First-principles data

| Formula | Symmetry | System | Method | Remark | Result | experimental value |
|---|---|---|---|---|---|---|
| BiSbAsPO8 | Pm | - | HSE06 | doubtful: it includes the strain energy of another functional's geometry | ΔE_mix vs. Pm BiSbAs2O8 and Pm BiSbP2O8 9.410 meV/atom | - |
| Ga4AlP5 (gallium aluminum phosphide) | Imm2 | (100) surface plane, 5.8 Å film | HSE06@PBE | - | ionization potential 5.93 eV | - |
| W3TiSi2C6 | P31m | - | MACE-MPA-0 (machine-learned potential) | - | enthalpy of formation 0.17 eV/atom | - |
| Sn3Si4Ge | R3 | - | SevenNet-0 (machine-learned potential) | - | bulk modulus K 53 GPa | - |
| GeSiO4(100) slab | Cmmm | 12.3 Å film | CHGNet 0.3.0+D3(BJ) (machine-learned potential) | - | surface formation energy 1.38 J/m² | - |
| orthorhombic tridymite (SiO2) | C222_1 | (110) surface plane, 4.4 Å film | WC | - | ionization potential 8.12 eV | SiO2 (amorphous): ionisation energy = 9.4 eV |
| Pb3CdSe2Te2 | C2/m | - | GLLB-SC | - | calculated band-gap energy 1.06 eV | - |
| Na2NiAlF7 weberite | - | neutral Al vacancy, 44-atom cell | PBEsol | - | M_tot per cell 5 Bohr magnetons; maximum site-projected spin moment 1.000 Bohr magnetons | - |
| Ag-Pd-Sn compound Ag2PdSn | P2_1/m | (010) surface plane, 4.7 Å film | SevenNet-l3i5 (machine-learned potential) | - | surface formation energy 0.63 J/m² | - |
| InAlAsSb | R3m | Ga atom occupying an In lattice site, 1 in 7 | PBE | - | calculated occupied-unoccupied gap 0.000 eV | - |
| CdHgSTe(11-20) slab | R3m | 4.5 Å film | PBE | - | ionization potential 5.51 eV | - |
| RuWO5 (ruthenium tungsten oxide) | Amm2 | F atom occupying an O lattice site (next to 2 Ru and 1 W), 10% F | LDA | - | average DOS within approximately ±0.4 eV of the Fermi level 0.232 states/eV per atom | - |
| ScNbSi2 (scandium niobium silicide) | Pmn2_1 | (100) surface plane, 5.5 Å film | PBEsol | - | surface formation energy 1.99 J/m² | - |
| MgPbO3 (magnesium lead oxide) | R3c | (11-20) surface plane, 8.1 Å film | HSE06 | - | ionization potential 7.92 eV | - |
| CoSO | P3m1 | neutral S vacancy, 27-atom cell | rev-vdW-DF2 | doubtful | average DOS within approximately ±0.4 eV of the Fermi level 0.881 states/eV per atom; spin polarization around the Fermi energy -12.88 % | - |
| cubic GaAs(110) slab | - | 22.0 Å film | LDA | - | ionization potential 5.08 eV | ionisation energy = 5.5 eV (zinc blende, single crystal, (110) face, cleaved in UHV) |
| spinel ZnCr2Se4 | - | neutral Zn vacancy, 28-atom cell, from the pure elements | PET-OMat-S (machine-learned potential) | - | ΔEf 1.58 eV | - |
| Al5GaN6 | P31m | Cd substituting for Al (site 2 of 2), 20% Cd | HSE06 | doubtful | M_tot per cell 0.996 Bohr magnetons | - |
| B2PN | Pmc2_1 | - | SevenNet-l3i5 (machine-learned potential) | - | V/N 8.4 Å^3/atom | - |
| CdMg3O4 (cadmium magnesium oxide) | Amm2 | - | PBE | - | average electron effective mass 0.32 m₀ | - |
| TiIrSi2 | Pmn21 | (100) surface, 7.9 Å film | r²SCAN | doubtful: it includes the strain energy of another functional's geometry | surface formation energy 1.40 J/m² | - |
| In3Al3As5Sb | Cm | - | PET-MAD-S 1.6 (machine-learned potential) | - | enthalpy of formation -0.43 eV/atom | - |
| NaGaSe2 | I4/mcm | (101) surface, 7.4 Å film | PBE0@PBE | - | electron affinity χ 2.91 eV | - |
| VNiF | R3m | (11-20) surface, 5.2 Å film | PBE | - | average DOS within approximately ±0.2 eV of the Fermi level 0.776 states/eV per atom | - |